Formula & System & Functional & Result \\
\hline
gas-phase protolysis Sc(MeCp)3 + CH3OH → Sc(CH3O)(MeCp)2 + MeCpH & MeCpH: 1-methylcyclopentadiene & ωB97X-D3(BJ) & Sc-O distance (new bond in the first product) 1.90 Å; Sc-O Mayer bond order (new bond in the first product) 0.88; Hirshfeld charge on the Sc in the first product 0.48 e; H-C distance (new bond in the second product) 1.11 Å; H-C Mayer bond order (new bond in the second product) 0.92 \\
the first transition state in the aqueous cleavage of the Sc-O bond of Sc(OH)2(H2O)-OSi(OH)3 (a cluster model of a silicate of Sc) by HF2⁻ & 3 further explicit waters, etchant at 1 mol/L, a path on which the metal first binds the new group; at this point: Sc-F forms & B3LYP-D4/C-PCM & Sc-O distance (bond to the leaving group) 1.997 Å; magnitude of the imaginary frequency 109 cm-1; Sc-F distance (forming bond) 2.604 Å; angle between the forming bond and the bond to the leaving group 81 degrees \\